First-principles data

Compound  Space group  System  Functional  Result  experimental value
Cs3AgAuI5  Pnma  -  r²SCAN+rVV10  formation energy -1.12 eV/atom  -
ZnGe4S5  P3m1  -  r²SCAN+rVV10  formation energy -0.33 eV/atom  -
NaLiCdO2  I2_12_12_1  -  DFT (r2SCAN)  density-of-states mass of the electrons 0.38 mₑ; electron mass in the lightest direction 0.37 mₑ; electron mass in the heaviest direction 0.40 mₑ; electrons' distance to the next band at their edge 4.57 eV; density-of-states mass of the holes 5.44 mₑ; hole mass in the lightest direction 4.36 mₑ  -
Mg3ZnO4  I4/mmm  -  a calculation of effective masses (r²SCAN on HSE06's structure, without spin-orbit coupling)  mean hole mass in r2SCAN 0.86 mₑ; density-of-states mass of the electrons 0.34 mₑ; electron mass in the lightest direction 0.33 mₑ; electron mass in the heaviest direction 0.36 mₑ; electrons' distance to the next band at their edge 4.75 eV; density-of-states mass of the holes 3.21 mₑ  -
RbB2F7  C2  -  DFT (r2SCAN)  electronic permittivity 1.73  -
Ni4Zn3Ge5  P-43m  -  DFT (PBEsol)  volume 14.6 Å³/atom  -
SrPtAs  P6_3/mmc  -  r²SCAN+rVV10  volume 23.3 Å³/atom  -
ilmenite-type LiAsO3  -  -  hybrid DFT (HSE06)  calculated least direct gap 6.23 eV; density 4.53 g/cm³; energy above competing phases -23 meV/atom  LiAsO3 (C2/c): density 3.66 g/cm³ (single crystal, pycnometry)
CuBe2InTe4  I-4  -  PBEsol, harmonic  lowest optical phonon at Γ (negative if imaginary) by PBEsol 59 cm⁻¹; highest phonon at Γ without the LO shift by PBEsol 483 cm⁻¹; lowest phonon among the waves that double the cell (negative if imaginary) by PBEsol 46 cm⁻¹; most imaginary phonon (negative, or 0 if there is none) by PBEsol 0 cm⁻¹; highest phonon by PBEsol 489 cm⁻¹; mean phonon frequency by PBEsol 196 cm⁻¹  -
CaZnBr4  I4_1/a  -  r²SCAN+rVV10  highest vibration at Γ, without the longitudinal shift 218 cm⁻¹; strongest Raman line between 120 and 400 cm⁻¹ 183 cm⁻¹; scattering efficiency of the strongest Raman line between 120 and 400 cm⁻¹ 151.0 10⁻⁹ per cm and steradian; scattering efficiency of all the Raman lines between 120 and 400 cm⁻¹, longitudinal ones aside 204.3 10⁻⁹ per cm and steradian; share of the strongest Raman line between 120 and 400 cm⁻¹ in the area of all above 50 cm⁻¹, longitudinal ones aside 38 %  -
Sn9P8S  I4/mmm  -  DFT (PBEsol)  formation energy -0.10 eV/atom  -
SrAg2Ge2  I4/mmm  -  DFT (PBEsol)  resistivity at 300 K of a square wire 8 nm wide 19.6 μΩ cm  -
Ca2AlTaO6  R-3  temperature: 300, grain: 20  DFT (r2SCAN)  lattice thermal conductivity in its best direction at 300 K by the Boltzmann equation in r2SCAN 2.44 W/(m K); mean lattice thermal conductivity with one isotope of each element at 300 K by the Boltzmann equation in r2SCAN 2.41 W/(m K); share of the heat-carrying phonons' scattering that is by four-phonon collisions at 300 K by the Boltzmann equation in r2SCAN 23 %; free path beyond which half of the heat is carried at 300 K by the Boltzmann equation in r2SCAN 1.2 nm  -
LiSc2O3  I4_1/amd  wavelength: 633, thickness: 10  DFT (PBEsol)  redness a* 13; yellowness b* 76; chroma C* 77; share of sunlight that a flat surface absorbs 42 %; transmittance of daylight through a film 10 nm thick 89 %; width of the hyperbolic range of photon energy 0.00 eV  -
Li5Sn2  R-3m  -  r²SCAN+rVV10  formation energy -0.44 eV/atom  formation enthalpy -282 kJ/mol (δ)
CsCu3O2  P-3m1  temperature: 300, bands: hse06, carriers: holes, doping: 19  strained cells' stresses (r²SCAN)  longitudinal modulus, as AMSET was given it 34 GPa  -